DFT results

ωB97M-V//ωB97X-D3(BJ) gives the gas-phase dissociation BHMeCl → BMeCl + H (remark: not checked against measurements) a dissociation energy at 0 K of 4.48 eV.

PBE0-D3(BJ)//ωB97X-D3(BJ) gives the gas-phase dissociation SiMe2(NHtBu) → SiMe(NHtBu) + CH3 (remark: not checked against measurements) a dissociation energy at 0 K of 2.14 eV.

r²SCAN-D4//ωB97X-D3(BJ) predicts that the gas-phase dissociation AlMe2(NH2) → AlMe(NH2) + CH3 (remark: not checked against measurements) has a dissociation energy at 0 K of 3.29 eV.

B2GP-PLYP-D3(BJ)//ωB97X-D3(BJ) gives the unimolecular decomposition of CH2BrI(g) to CH2Br(g) and I(g) (remark: not checked against measurements) a dissociation energy at 0 K of 2.10 eV.

PBE0-D3(BJ)//ωB97X-D3(BJ) predicts that the gas-phase dissociation Ni(dmamp)2 → Ni(dmamp) + dmamp (dmamp: 1-dimethylamino-2-methyl-2-propoxo) (remark: not checked against measurements; the double hybrid and the other functionals disagree) has a dissociation energy at 0 K of 4.26 eV.

ωB97M-V//ωB97X-D3(BJ) predicts that the unimolecular decomposition of NHCl(g) to NCl(g) and H(g) (remark: not checked against measurements) has a dissociation energy at 0 K of 3.31 eV.

PBE0-D3(BJ)//ωB97X-D3(BJ) gives the gas-phase dissociation VO(OiPr) → VO + OiPr (remark: not checked against measurements) a dissociation energy at 0 K of 3.80 eV.

B2GP-PLYP-D3(BJ)//ωB97X-D3(BJ) gives the gas-phase dissociation HfMe(NMe2) → HfMe + NMe2 (remark: not checked against measurements; the spin-orbit correction may lower a closed shell slightly too much) a dissociation energy at 0 K of 4.12 eV.

ωB97M-V//ωB97X-D3(BJ) gives the PCl2 + NCO dissociation channel of the isolated PCl2(NCO) molecule (remark: not checked against measurements) a dissociation energy at 0 K of 3.59 eV.

ωB97M-V//ωB97X-D3(BJ) predicts that the unimolecular decomposition of InHI2(g) to InHI(g) and I(g) (remark: not checked against measurements) has a dissociation energy at 0 K of 2.75 eV.

PBE0-D3(BJ)//ωB97X-D3(BJ) gives the gas-phase dissociation B(CH2SiMe3)Cl2 → BCl2 + CH2SiMe3 (remark: not checked against measurements) a dissociation energy at 0 K of 4.54 eV.

CCSD(T)//ωB97X-D3(BJ) predicts that the gas-phase dissociation BCl(OH2) → B(OH2) + Cl (remark: not checked against measurements) has a dissociation energy at 0 K of 5.16 eV.

CCSD(T)//ωB97X-D3(BJ) gives the gas-phase dissociation MgH(OH) → Mg(OH) + H (remark: not checked against measurements) a dissociation energy at 0 K of 2.97 eV.

CCSD(T)//ωB97X-D3(BJ) gives the gas-phase dissociation InCl2(OEt) → InCl(OEt) + Cl (remark: not checked against measurements) a dissociation energy at 0 K of 3.74 eV.

PBE0-D3(BJ)//ωB97X-D3(BJ) predicts that the gas-phase dissociation W(OMe) → W + OCH3 (remark: not checked against measurements; includes a large, rough spin-orbit shift; a ground state's spin is unsure) has a dissociation energy at 0 K of 3.54 eV.

B2GP-PLYP-D3(BJ)//ωB97X-D3(BJ) predicts that the AsH + SiH3 dissociation channel of the isolated AsH(SiH3) molecule (remark: not checked against measurements) has a dissociation energy at 0 K of 2.56 eV.

B2GP-PLYP-D3(BJ)//ωB97X-D3(BJ) gives the gas-phase dissociation FeCpCl → FeCp + Cl (remark: not checked against measurements; a ground state's spin is unsure) a dissociation energy at 0 K of 4.72 eV.

r²SCAN-D4//ωB97X-D3(BJ) predicts that the Mg(SiH3) + SiH3 dissociation channel of the isolated Mg(SiH3)2 molecule (remark: not checked against measurements) has a dissociation energy at 0 K of 2.31 eV.

B2GP-PLYP-D3(BJ)//ωB97X-D3(BJ) predicts that the gas-phase dissociation CF3OCF=CF2 → CF2OCFCF2 + F (parent molecule: perfluoro(methyl vinyl ether)) (remark: not checked against measurements) has a dissociation energy at 0 K of 5.32 eV.

r²SCAN-D4//ωB97X-D3(BJ) predicts that the gas-phase dissociation ZnMe(OH) → ZnMe + OH (remark: not checked against measurements) has a dissociation energy at 0 K of 4.26 eV.

B2GP-PLYP-D3(BJ)//ωB97X-D3(BJ) gives the gas-phase dissociation BMeI → BMe + I (remark: not checked against measurements) a dissociation energy at 0 K of 2.53 eV.

r²SCAN-D4//ωB97X-D3(BJ) gives the RuH(PF3) + PF3 dissociation channel of the isolated RuH(PF3)2 molecule (remark: not checked against measurements) a dissociation energy at 0 K of 1.85 eV.

r²SCAN-D4//ωB97X-D3(BJ) predicts that the scission of a free H2O2 molecule yielding two separate OH fragments (parent molecule: hydrogen peroxide) (remark: not checked against measurements) has a dissociation energy at 0 K of 1.93 eV.

r²SCAN-D4//ωB97X-D3(BJ) predicts that the unimolecular decomposition of SO2F2(g) to SO2F(g) and F(g) (remark: not checked against measurements) has a dissociation energy at 0 K of 4.36 eV.